the interface of In$_{0.5625}$Al$_{0.4375}$As$_{0.375}$Sb$_{0.625}$ with AlAs$_{0.0625}$Sb$_{0.9375}$, strained to GaSb (001) was studied in HSE06 + SOC, where its conduction-band edge of AlAs$_{0.0625}$Sb$_{0.9375}$ above that of In$_{0.5625}$Al$_{0.4375}$As$_{0.375}$Sb$_{0.625}$ equals 0.492 eV, its valence-band edge of In$_{0.5625}$Al$_{0.4375}$As$_{0.375}$Sb$_{0.625}$ above that of AlAs$_{0.0625}$Sb$_{0.9375}$ equals 0.145 eV, its calculated bandgap of In$_{0.5625}$Al$_{0.4375}$As$_{0.375}$Sb$_{0.625}$ equals 0.865 eV and its calculated bandgap of AlAs$_{0.0625}$Sb$_{0.9375}$ equals 1.50 eV.
P4/nmm BiOBr(001) on P42/mnm TiO2(100) was studied in r2SCAN+rVV10 with HSE06 band edges, where its valence-band edge of BiOBr above that of TiO$_2$ equals 0.551 eV and its conduction-band edge of BiOBr above that of TiO$_2$ equals -0.0292 eV.